Computed values

W4Ge3Si5 in Cm, neutral Ge vacancy (site 1 of 3), 36-atom cell, from the pure elements | DFT-PBEsol | energy of formation: 1.82 eV
(110) tetragonal SiO$_2$ surface in #82, 12.5 Å thick film | PBE0@PBE | electron affinity χ: 3.55 eV [experimental value: SiO2 (amorphous): electron affinity 0.9 eV (298 K)]
cubic FeAl$_2$O$_4$ in #227, V$_{\mathrm{Al}}$ (q = 0), supercell size: 28 atoms, reference: pure elements | DFT-PBEsol (remark: doubtful) | energy of formation: 4.26 eV
rutile CrO2 in P42/mnm, (100) surface, 6.6 Å film | DFT-PBEsol | density of electronic states g(E) within roughly 0.2 eV on either side of the Fermi level: 0.403 states/eV per atom | electron spin polarization in an energy window around E$_F$: 99.98 % | largest local magnetic moment (spin contribution): 1.839 Bohr magnetons
(0001) hexagonal Ge surface in #194, 7.4 Å thick film | revPBE | electron work function: 3.63 eV [experimental value: Ge (diamond, Fd-3m): work function 4.8 eV]
(11$\bar{2}$0) L11 NiCu surface in #166, 8.6 Å thick film | DFT-PBEsol | electron work function: 4.62 eV
monoclinic Pt$_2$Pd$_3$ in #12 | EAM (force field) (remark: without LO-TO splitting) | maximum zone-center phonon frequency (no LO-TO splitting): 211 cm-1
TiSiC2 in P3m1, Bi substituting for Si (site 1 of 3), 11.1% Bi | DFT-PBEsol | total magnetic moment per cell: 1 Bohr magnetons | largest local magnetic moment (spin contribution): 0.085 Bohr magnetons